DFT results

Task: estimate the RPBE//rev-vdW-DF2 result for adsorbed CH3C(C)CHC(C)CH2 on Ru(0001) with preadsorbed O at 3.9 atoms/nm² (1.02 nm² cell) (remark: the same calculation in rev-vdW-DF2 missed its lab check on clean surfaces).
Answer: formation energy (against CH4(g) and H2(g)) 8.95 eV and change in adsorption energy from the clean surface (positive if weaker) 1.01 eV

Q: What does RPBE//rev-vdW-DF2 give for Ta(HI)(NH)* on the N-terminated ε-TaN(10-11) surface (remark: the same calculation in rev-vdW-DF2 missed its lab check)?
A: The formation energy (against Ta(s), HI(g), NH3(g) and H2(g)) is -0.61 eV.

Q: What does optB88-vdW//rev-vdW-DF2 give for single-atom B adsorbate on the Co(0001) facet (remark: the same calculation in rev-vdW-DF2 missed its lab check)?
A: The formation energy (against BH3(g) and H2(g)) is -0.33 eV.

Task: estimate the r2SCAN result for interstitial oxygen in amorphous indium zinc oxide (In:Zn = 1:1) (at a site where it rests at charge 0 as a peroxide ion, with O bonded to Zn at 1.96 Å, In at 2.13 Å, and O bonded to Zn at 1.92 Å, In at 2.35 Å, Fermi level at the conduction band minimum, against ½O2) (remark: a learned potential made the glass; not checked against measurements, and a related check on crystals missed; one site in one model).
Answer: formation energy (charge 0) 0.70 eV and formation energy (charge -2) -0.53 eV

Task: estimate the DD-PBE0 result for N_O in amorphous In-Ga oxide (In:Ga = 1:1) (at an O site originally bonded to Ga at 1.85 Å, Ga at 1.88 Å, Ga at 2.04 Å, Fermi level at the conduction band minimum, against ½N2 and ½O2) (remark: a learned potential made the glass; not checked against measurements, and a related check on crystals missed; one site in one model).
Answer: formation energy (charge +1) 5.18 eV and formation energy (charge -1) 3.48 eV

Task: estimate the r2SCAN+rVV10//rev-vdW-DF2 result for Mo(N(CH3)2)3 adsorbed on Mo(110) (remark: the same calculation in rev-vdW-DF2 missed its lab check).
Answer: formation energy (against Mo(s), CH4(g), NH3(g) and H2(g)) 3.61 eV

Q: What does r2SCAN+rVV10//rev-vdW-DF2 give for Al/Co-terminated CoAl(110) with adsorbed Al(CH3)2 (remark: the same calculation in rev-vdW-DF2 missed its lab check; some starts fell apart, so it may be short-lived; the slab's lower magnetic state isn't used)?
A: The formation energy (against Al(s), CH4(g) and H2(g)) is -0.03 eV.

Q: What does r2SCAN+rVV10//rev-vdW-DF2 give for Sc(CH3NC(CH3)NCH2)(Me-amd) adsorbed on Sc/Si-terminated ScSi(010) (axes c < a < b) (Me-amd: N,N'-dimethylacetamidinate) (remark: the same calculation in rev-vdW-DF2 missed its lab check)?
A: The formation energy (against Sc(s), CH4(g), NH3(g) and H2(g)) is 4.57 eV.

Q: What does HSE06 (relaxed in HSE06) give for Cl_i in low-density a-InGaZnO4 (ρ = 4.75 g/cm³) (at a site where it rests at charge -1 as a chloride ion, with Cl bonded to Zn at 2.60 Å, In at 2.65 Å, Fermi level at the conduction band minimum, against ½Cl2) (remark: a learned potential made the glass; not checked against measurements; one site in one model)?
A: The formation energy (charge -1) is -1.38 eV.

Q: What does r2SCAN+rVV10//rev-vdW-DF2 give for adsorbed CH3C(N)NCCH2 on Cu(111) (remark: the same calculation in rev-vdW-DF2 missed its lab check)?
A: The formation energy (against CH4(g), NH3(g) and H2(g)) is 6.75 eV.

Task: estimate the HSE06 result for fluorine substituting for oxygen in amorphous indium gallium zinc oxide (In:Ga:Zn = 3:1:1) (at an O site originally bonded to In at 2.03 Å, In at 2.06 Å, In at 2.09 Å, Fermi level at the conduction band minimum, against ½F2 and ½O2) (remark: a learned potential made the glass; not checked against measurements; one site in one model; includes a lasting rearrangement of the glass).
Answer: formation energy (charge -1) 0.93 eV

Task: estimate the PBEsol result for the Rh adatom on fcc Rh(111) (ideal cut) (remark: not checked against measurements).
Answer: formation energy (against the bulk) 1.66 eV

Task: estimate the HISS result for O vacancy in the vicinity of the a-InGaZnO4/a-Al2O3 interface (0.6 Å into the amorphous Al2O3 from interface 1, at a site bonded to 3 Al, Fermi level at the VBM of amorphous InGaZnO4, against O2 molecules) (remark: one site in one model; not checked against measurements).
Answer: formation energy (charge 0) 7.04 eV

Q: What does RPBE//rev-vdW-DF2 give for atomic Si adsorbed on Ni/Si-terminated NiSi(010) (axes b < a < c) (remark: the same calculation in rev-vdW-DF2 missed its lab check)?
A: The formation energy (against SiH4(g) and H2(g)) is -0.27 eV.

Task: estimate the optB88-vdW//rev-vdW-DF2 result for adsorbed Ir(CH2CCH2) on Ir(211) (remark: the same calculation in rev-vdW-DF2 missed its lab check).
Answer: formation energy (against Ir(s), CH4(g) and H2(g)) 2.15 eV

Q: What does rev-vdW-DF2 give for chain-C6 adsorbed on Al-terminated γ-TiAl(110) (chain-C6: a chain of bare carbon atoms) (remark: this method missed its lab check)?
A: The formation energy (against CH4(g) and H2(g)) is 7.82 eV.

Q: What does RPBE//rev-vdW-DF2 give for Ta(CO)(ads) on Al3Ta(110) with Al termination (remark: the same calculation in rev-vdW-DF2 missed its lab check)?
A: The formation energy (against Ta(s), CH4(g), H2O(g) and H2(g)) is 3.05 eV.

Task: estimate the r2SCAN+rVV10//rev-vdW-DF2 result for C2H5 adsorbed on Co/Si-terminated CoSi(100) (remark: the same calculation in rev-vdW-DF2 missed its lab check; the slab's lower magnetic state isn't used).
Answer: formation energy (against CH4(g) and H2(g)) 0.75 eV

Task: estimate the RPBE//rev-vdW-DF2 result for the cyclo[CH(SiH)CHCHCHCH] ring on the Ru/Si termination of CsCl-type RuSi(110) (remark: the same calculation in rev-vdW-DF2 missed its lab check).
Answer: formation energy (against SiH4(g), CH4(g) and H2(g)) 6.27 eV

Task: estimate the HISS result for F on O's site in amorphous Ga-Zn oxide (Ga:Zn = 5:1) (at an O site originally bonded to Ga at 1.82 Å, Ga at 1.84 Å, Ga at 1.95 Å, Fermi level at the conduction band minimum, against ½F2 and ½O2) (remark: a learned potential made the glass; not checked against measurements; one site in one model; may include the glass's own relaxation).
Answer: formation energy (charge +1) 1.02 eV

Q: What does optB88-vdW//rev-vdW-DF2 give for Al(CH3CH(CH2)CH3)3Cl adsorbed on Al/Rh-terminated RhAl(110) (remark: the same calculation in rev-vdW-DF2 missed its lab check)?
A: The formation energy (against Al(s), CH4(g), HCl(g) and H2(g)) is 4.76 eV.

Task: estimate the r2SCAN result for interstitial fluorine in amorphous indium zinc oxide (In:Zn = 5:1) (at a site where it rests at charge -1 as a fluoride ion, with F bonded to In at 2.16 Å, In at 2.40 Å, In at 2.47 Å, In at 2.50 Å, Fermi level at the conduction band minimum, against ½F2) (remark: a learned potential made the glass; not checked against measurements; one site in one model).
Answer: formation energy (charge -1) -2.37 eV

Q: What does HSE06 give for an N vacancy close to the interface between SiO2 and the underlying Si3N4 (5.8 Å into the amorphous Si3N4 from interface 1, at a site bonded to 3 Si, Fermi level at the VBM of amorphous Si3N4, against N2 molecules) (remark: one site in one model; includes a wider rearrangement of the stack; the carrier is trapped on other atoms nearby; not converged with the cell's size; not checked against measurements)?
A: The formation energy (charge +2) is 1.92 eV.

Task: estimate the HISS result for interstitial O near the interface of amorphous SiO2 on amorphous InGaZnO4 (2.9 Å into the amorphous InGaZnO4 from interface 2, bonded to 2 O + 1 Zn at charge +2, bonded to 1 In + 1 Si + 2 Zn at charge -2, Fermi level at the VBM of amorphous InGaZnO4, against O2 molecules) (remark: one site in one model; its depth differs with its charge; not checked against measurements).
Answer: formation energy (charge +1) -0.83 eV and formation energy (charge -1) 3.66 eV